Compound; Symmetry; System; Functional; Remark; Result
CaHPO4·2H2O; Cc; holes; r2SCAN+SOC; The holes are so heavy that they may hop rather than move in bands, which the calculation assumes; "thermopower at 600 K for a doping level of 1e+18 cm⁻³ 826 uV/K; thermopower at 600 K for a doping level of 1e+19 cm⁻³ 628 uV/K; thermopower at 600 K for a doping level of 1e+20 cm⁻³ 429 uV/K; thermopower at 600 K for a doping level of 1e+21 cm⁻³ 228 uV/K"
NdPt5; P6/mmm; -; r2SCAN meta-GGA; -; "unscreened plasma energy ħω_pl 5.2 eV; root-mean-square Fermi velocity 0.55 ×10⁶ m/s; Fermi-level density of states g(EF) summed over spin 0.64 per eV per atom; electron–phonon mass-enhancement parameter λ 0.51; electron-phonon coupling parameter for transport 0.53; phonon energy at 50% of the integrated transport EPC strength λtr 8.7 meV"
GeS; P3m1; at T = 600 K; r2SCAN+rVV10; -; "cubic force at classical thermal amplitudes (% of harmonic) 24; four-phonon scattering as a percentage of all scattering of heat-carrying phonons 17; coherences' conductivity κC as a percentage of total lattice thermal conductivity 2"
Y5ScN6; C2/m; -; HSE06 hybrid DFT; -; "clamped-ion dielectric permittivity ε(∞) 8.11; n 2.85; n_max − n_min 0.006; reflectance R (hν < Eg) 0.231; optical polarizability 28.5 Å³ per formula unit"
BaNbF7; P21/m; at T = 300 K; r2SCAN meta-GGA; -; "wavenumber below which modes carry 50% of the heat in a polycrystal with 100 nm grains 59 cm-1; wavenumber below which modes carry 90% of the heat in a polycrystal with 100 nm grains 519 cm-1"
Al2SbO6; P42/mnm; -; r2SCAN meta-GGA; -; "first moment of the normalized aluminum partial phonon density of states 358 cm-1; first moment of the normalized antimony partial phonon density of states 199 cm-1; first moment of the normalized oxygen partial phonon density of states 483 cm-1"
CuAl; Cmcm; -; r2SCAN meta-GGA; -; "electron–phonon mass-enhancement parameter λ 0.31; Σλ_ν/λ for the three lowest phonon branches (ν = 1–3) 49 %; superconducting Tc 0.00 K; anisotropic Tc 0.00 K; electronic specific heat coefficient γ including electron-phonon enhancement 1.5 mJ/(K² mol of formula units); Fermi-level density of states g(EF) summed over spin 0.24 per eV per atom"
Mg5Pt10Si16; F-43m; -; r2SCAN meta-GGA; -; "phonon contribution to the Helmholtz free energy (T = 50 K) 43 meV atom⁻¹; phonon contribution to the Helmholtz free energy (T = 100 K) 40 meV atom⁻¹; phonon contribution to the Helmholtz free energy (T = 200 K) 25 meV atom⁻¹; phonon contribution to the Helmholtz free energy (T = 298 K) 1 meV atom⁻¹; phonon contribution to the Helmholtz free energy (T = 600 K) -114 meV atom⁻¹; phonon contribution to the Helmholtz free energy (T = 1000 K) -325 meV atom⁻¹"